Simulation summary

When aluminum at the zirconium position in zircon-type ZrSiO4 (at the chemical-potential limit giving the lowest formation energy, Δμ(Al) = -6.64 eV, Δμ(Zr) = -9.29 eV (elemental references)) is calculated with r²SCAN with HSE06 band edges + a polaron self-interaction correction (remark: not checked against measurements), the defect formation energy ΔHD,q (q = 0, EF = EV) is 3.67 eV.
When Zr in place of Al at the 180° domain wall on (11-20) in wurtzite AlN (the armchair inversion boundary, charge +1, one defect per 107 Å² of wall, wall moving held flat) is calculated with PBEsol on r²SCAN+rVV10 geometries (remark: not checked against measurements; uncorrected for its images' field, which can attract the wall), the Ea for the wall step through the defect, easier direction is 1.587 eV, the barrier to the wall stepping through the defect in the less favorable direction is 1.587 eV, the highest overall energy barrier for domain-wall motion past the defect in the easier direction is 1.949 eV and the Ea for domain-wall motion past the defect (overall, hard direction) is 1.949 eV.
When an O atom (bonded to 2 Ga and 1 Zn; 3.26 Å from the defect) at an O vacancy (charge 0; the missing O was bonded to 3 Ga; nearest metals Ga at 1.5 Å, Ga at 1.7 Å, Ga at 2.7 Å, Zn at 3.1 Å and Zn at 3.2 Å) in amorphous ternary oxide containing gallium and zinc in a mole ratio of 1 to 1 is calculated with HSE06 on r²SCAN geometries (remark: such values missed their lab check; a learned potential made the glass), the C_Q(¹⁷O) is 5.47 MHz.
We ran r2SCAN on an O atom (bonded to 1 In, 1 Ga and 1 Zn; 2.48 Å from the defect) at an O vacancy holding two H (charge +2; as one H on metal and a hydroxyl; the missing O was bonded to 2 In, 1 Ga and 1 Zn; nearest metals Zn at 2.0 Å, Ga at 2.1 Å, In at 2.6 Å, In at 2.7 Å and Ga at 3.3 Å) in low-density amorphous InGaZnO4 (4.75 g/cm³) (remark: such values missed their lab check; a learned potential made the glass; the sign means little, as η is near 1) and found that its C_Q(¹⁷O) is 4.55 MHz and its EFG asymmetry parameter η is 0.92.
We ran RPBE on rescaled r²SCAN geometries on a freestanding 1.81-nm-thick (110)-oriented thin film of MoSi2 (space group I4/mmm, #139) (8 atomic planes, ordered array of 5.6 H adatoms per nm² on the upper surface) (remark: this method missed its lab check on elements' work functions) and found that its average work function of the top and bottom surfaces is 4.71 eV.
When bis(diethylamino)silane adsorbed on methylated amorphous SiO2 (a model of SiOCH), with 2.8 Si-CH3 and 1.4 OH per nm² (1.45 nm² cell, gas at 10 Pa) is calculated with transition-state theory on r²SCAN+rVV10 (remark: not checked against measurements; one patch of a glass that a learned potential made; the slab may have a lower form), the log₁₀ of the equilibrium fractional surface coverage of the undissociated molecule at 250 °C, reactions excluded is -6.3.
When aqueous-phase scission of the silicon–oxygen bond in SiF3-OSi(OH)3 (a molecular model for SiO2) by H2SO4 (with 3 extra water molecules treated explicitly, 1 mol L⁻¹ preassembled etchant, via an associative pathway) is calculated with PBE0-D3(BJ)/SMD//B3LYP-D4 (remark: this method missed its lab check), the Gibbs free energy of the reactant complex relative to the separated reactants at 25 °C is 9.1 kJ/mol, the ΔG for forming the first intermediate, an adduct, from the separate reactants at 25 °C is 20.9 kJ/mol, the ΔG_TS2 relative to the free reactants (Si-O bond forming, T = 25 °C) is 59.7 kJ/mol, the ΔG of the second intermediate vs. separated reactants (adduct, 25 °C) is 50.5 kJ/mol, the Gibbs free energy of the third intermediate (adduct) relative to the separated reactants at 25 °C is 57.5 kJ/mol and the Gibbs free energy of the fourth transition state (Si-O bond cleavage) relative to the separated reactants at 25 °C is 64.1 kJ/mol.
We ran PBEsol on the 180° domain wall on (21-30) in wurtzite AlN (an IDB* with a kink every 2½ cells, whose step moves those kinks, at +4% biaxial strain across the polar axis) (remark: not checked against measurements) and found that its wall energy is 227.9 mJ/m², its activation energy per unit area for moving the entire domain wall one step is 112.4 mJ/m² and its polarization change from one side of the DW to the other is 227.6 μC cm⁻².
When the Ta(NH)Br adsorbate on an ε-TaN(10-11) slab with N termination is calculated with RPBE//rev-vdW-DF2 (remark: the same calculation in rev-vdW-DF2 missed its lab check), the E_f (vs. Ta(s), HBr(g), NH3(g), H2(g)) is -2.70 eV.
We ran RPBE//rev-vdW-DF2 on the reaction dmpd* → CH3C(CH2)CHC(CH2)CH2* + H* on Ru(10-15) (dmpd: 2,4-dimethylpentadienyl) (remark: not checked against measurements) and found that its ΔEr (each adsorbed species calculated separately) is 0.08 eV.
When the ligand transfer F* + Hacac → acac* + HF, which hands acac to a top Zn atom (originally bonded to 4 F and 1 O) on fluorinated wurtzite ZnO(10-10), with 11.9 F per nm² (1.34 nm² cell) is calculated with transition-state theory on HSE06-D3(BJ)//r²SCAN+rVV10 (remark: r2SCAN+rVV10 missed its lab check on barriers; a higher saddle may lie on the way; the products lie above the transition state; the surface is metastable, as it has a lower form), the log10(k/s⁻¹) from the adsorbed state at 150 °C is 5.9, the log10(k/s⁻¹) from the adsorbed state at 250 °C is 7.1 and the log10(k/s⁻¹) from the adsorbed state at 350 °C is 7.9.
We ran rev-vdW-DF2 on SiHN(C(CH3)(NCH3))(CH3)* on NiSi(111) (Ni/Si termination) (remark: the surface itself rearranges) and found that its nearest-neighbour N_ads–Si_surf distance is 1.77 Å, its nearest-neighbour C_ads–Si_surf distance is 2.02 Å, its nearest-neighbour Si_ads–Ni_surf distance is 2.23 Å, its d_min(Si_ads-Si_surf) is 2.32 Å, its largest C-N bond length inside the adsorbate is 1.58 Å and its intramolecular C–C bond length of the adsorbed species is 1.52 Å.
When H atom loss from gaseous HOCH2CH2OH to form HOCHCH2OH (parent molecule: ethylene glycol) is calculated with PBE0-D3(BJ)//ωB97X-D3(BJ) (remark: not checked against measurements), the dissociation energy at 0 K is 3.80 eV.
We ran transition-state theory on HSE06-D3(BJ)//r²SCAN+rVV10 on the reaction [C5H9O2]* + Mo(CO)6 → [C5H9O2]Mo(CO)5* + CO at a full inhibitor layer of pivalic acid (bound by tBuCOOH + NH2* → C5H9O2* + NH3; 3.4 per nm²), less one molecule per cell, on amorphous Si3N4 with 4.3 NH2 and 4.3 NH per nm² (1.16 nm² cell, gas at 10 Pa) (remark: not checked against measurements; its edge-sharing tetrahedra may be unusually reactive; one patch of a glass that a learned potential made; the slab has a lower form; with estimated vibrations) and found that its log10(net TOF / s⁻¹) at 150 °C, without competing reactions is -9.9, its log10(net TOF / s⁻¹) at 250 °C, without competing reactions is -8.0 and its log10(net TOF / s⁻¹) at 350 °C, without competing reactions is -6.7.
We ran RPBE//rev-vdW-DF2 on the reaction SiCH3* → CH3* + Si* on Ir(111) (remark: not checked against measurements) and found that its ΔEr (each adsorbed species calculated separately) is 1.02 eV.
We ran B2GP-PLYP-D3(BJ)//ωB97X-D3(BJ) on the gas-phase dissociative electron attachment e⁻ + GaCl → Ga⁻ + Cl (remark: not checked against measurements; an atom's spin-orbit lowering may be too small) and found that its thermochemical onset at 0 K is 4.57 eV.
When the etch step (*Si)SiF3 + F(g) → *Si• + SiF4(g) (F• breaking the last Si-Si back bond; once the site has reacted with 2 F2; Ge in place of one of the site's Si neighbours) on Si(100)(2×1)-F, one F atop each dimer atom (surface unit cell of 1.18 nm²) is calculated with r²SCAN+rVV10, the ZPE correction to the reaction energy (separated reactants → separated products) is 0.05 eV.
When the reaction Br* + H* → HBr(g) (recombinative desorption) at neighbouring atoms of two dimers in one row (Ge-Br and Ge-H) on otherwise clean Si(001)-2×1 (2.36 nm² cell) is calculated with r²SCAN+rVV10 (remark: not checked against measurements; a state with two lone dangling bonds may have a lower, spin-polarized form), the overall reaction energy, products separated is 2.04 eV.
We ran transition-state theory on r²SCAN+rVV10 on the reaction C5H4N* + H2O → pyridine + OH* at a full inhibitor layer of pyridine (bound by pyridine → C5H4N* + ½ H2; 4.5 per nm²) on TiN (100), bare (at a gas pressure of 10 Pa, in a 1.78 nm² simulation cell) (remark: this method missed its lab check on layers' densities and losses) and found that its log10(net TOF / s⁻¹) at 150 °C, without competing reactions is 4.0, its log10(net TOF / s⁻¹) at 250 °C, without competing reactions is 4.7, its log10(net TOF / s⁻¹) at 350 °C, without competing reactions is 4.7 and its log10(net TOF / s⁻¹) at 450 °C, without competing reactions is 4.6.
When CH3O* → HCHO* + H* on the Al-terminated Al3Ta(110) surface is calculated with harmonic transition-state theory on RPBE//rev-vdW-DF2, the lg(k_fwd/s⁻¹) at 200 °C is -9.1, the lg(k_fwd/s⁻¹) at 300 °C is -5.4, the lg(k_fwd/s⁻¹) at 400 °C is -2.9 and the log10 kb (s⁻¹ per site, unit coverages) at 300 °C is 7.1.
We ran HISS on interstitial H near the interface of Si3N4 on the polar faces of Al0.25Ga0.75N (5.8 Å into the Al0.25Ga0.75N from interface 2, the N face, (000-1), of Al0.25Ga0.75N against Si3N4, bonded to 1 N at charge +1, bonded to 3 Al at charge -1) (remark: one site in one model; its depth differs with its charge; the same calculation in HSE06 missed its lab check) and found that its ε(+1/-1) − E_VBM, Al0.25Ga0.75N is 3.75 eV.
We ran r2SCAN on an O atom (bonded to 1 In and 2 Ga; 3.11 Å from the defect) at interstitial H (charge -1; as a hydroxyl; nearest metals Ga at 2.5 Å, In at 2.6 Å, Ga at 2.8 Å, In at 3.2 Å and In at 3.3 Å) in amorphous ternary oxide containing indium and gallium in a mole ratio of 1 to 1 (remark: such values missed their lab check; a learned potential made the glass; metals trap two of the electrons, and in HSE06 such forms are almost never as stable as charge +1) and found that its C_Q(¹⁷O) is -4.34 MHz and its EFG asymmetry parameter η is 0.67.
When the gas-phase reaction SbMe2(vinyl) → SbMe2 + vinyl is calculated with a collision-limit estimate on CCSD(T)//PBE0-D3(BJ) (remark: not checked against measurements), the log10 of an upper bound on the high-pressure rate constant in s⁻¹ at 200 °C is -12.2, the log10 of an upper bound on the high-pressure rate constant in s⁻¹ at 300 °C is -6.8 and the log10 of an upper bound on the high-pressure rate constant in s⁻¹ at 400 °C is -3.0.
When perovskite SrTiO3 with 1 Sr vacancy and 1 O vacancy in 4 formula units (lowest arrangement found, stress-free, space group Cm, pseudocubic axes a ≤ b ≤ c, single domain at 0 K and fixed strain) is calculated with LDA (remark: the same calculation in r2SCAN+rVV10 missed its lab check; a very soft mode makes the permittivity uncertain along one axis; functionals disagree over twofold along one direction; functionals disagree on whether it's polar; the cell is polar, so this may be a frozen ferroelectric's response; omits the quantum motion that keeps real SrTiO3 non-polar), the smallest principal value of the zero-frequency dielectric tensor is 21.8, the second-largest eigenvalue of the total (electronic + ionic) dielectric tensor is 38.9 and the maximum static dielectric eigenvalue ε_max is 410.
When the gas-phase dissociative electron attachment e⁻ + Hf(EtCp)(NMe2)3 → Hf(EtCp)(NMe2)2 + NMe2⁻ is calculated with ωB97M-V//ωB97X-D3(BJ) (remark: not checked against measurements), the thermochemical onset at 0 K is 3.44 eV.
We ran PBEsol on r²SCAN+rVV10 geometries on perovskite (CaTiO3)_8 containing 1 Ti-site Y and 1 O-site F (stress-free P1 cell, most stable ordering found, pseudocubic frame with a ≤ b ≤ c) (remark: not checked against measurements) and found that its average fluorine Born charge along a is -1.41 e, its mean F BEC along b is -1.26 e and its average Born effective charge of F along the c axis is -2.15 e.
We ran r²SCAN+rVV10 on t-phase HfO2 (P42/nmc) with 3.12% Mg (cation-site basis) and 1.56% compensating O vacancies (O-site basis) (in-plane lattice fixed to the polar phase's (111) plane at -2% biaxial strain, most stable orientation of this phase, one Hf31MgO63 special quasirandom structure) (remark: the tetragonal cell is distorted, and is tetragonal only on average) and found that its volume per cation is 32.80 Å³ and its mean in-plane stress (tensile positive) is -2.7 GPa.
We ran CCSD(T)//ωB97X-D3(BJ) on the gas-phase electron-impact dissociative ionization e + ReO3(OH) → ReO3⁺ + OH + 2e (remark: not checked against measurements; some of this molecule's thresholds have a large triples correction) and found that its thermochemical onset at 0 K is 14.95 eV.
We ran r²SCAN+rVV10 on tetragonal (P42/nmc) Hf0.5Zr0.5O2 with La on 6.25% of the cation sites and compensating vacancies on 1.56% of the O sites (clamped to the polar phase's (111) plane at -1% biaxial strain, in its own lowest orientation, one quasi-random Hf15Zr15La2O63 cell) (remark: the tetragonal cell is distorted, and is tetragonal only on average) and found that its mean Bader charge on La atoms is 2.15 e, its mean Bader charge on Hf atoms is 2.73 e, its mean Bader charge on Zr atoms is 2.69 e and its mean Bader charge on O atoms is -1.36 e.
We ran r²SCAN+rVV10 on the reaction H* + H* → H2(g) (recombinative desorption) at two bonded surface atoms (Ga-H and N-H) on otherwise clean GaN(10-10), with one In atom in the nearest like top site that isn't bonded to the site (1.32 nm² cell) and found that its TS distance between the two H atoms that become bonded is 0.94 Å, its TS bond length of the Ga–H bond that is cleaved is 1.90 Å, its TS bond length of the N–H bond that is cleaved is 1.55 Å and its lower bound on the magnitude of the imaginary frequency at the transition state is 1195 cm⁻¹.
We ran harmonic transition-state theory on r²SCAN+rVV10//rev-vdW-DF2 on the reaction SiH3N(CH3)2* → SiH2N(CH3)2* + H* on Si-terminated NiSi2(111) (remark: the same calculation in rev-vdW-DF2 missed its lab check on barriers) and found that its lg(k_fwd/s⁻¹) at 200 °C is 9.2, its lg(k_fwd/s⁻¹) at 300 °C is 9.7, its lg(k_fwd/s⁻¹) at 400 °C is 10.0, its log10 kb (s⁻¹ per site, unit coverages) at 300 °C is 4.9 and its log10 of the fraction of gas-phase collisions with the surface that lead to reaction at 300 °C is -0.2.
We ran LDA on TiO2 (anatase, 8 f.u.) with Ti partially replaced by 2 La and 1 Mo (lowest in energy of the arrangements tried, cell shape and volume relaxed) (remark: the same calculation in r2SCAN+rVV10 missed its lab check; the rutile cell is partly reconstructed; the anatase cell is probably only metastable; the anatase cell is partly reconstructed; these methods wrongly put other TiO2 phases below rutile) and found that its total energy with respect to the rutile phase is -144.8 meV per formula unit.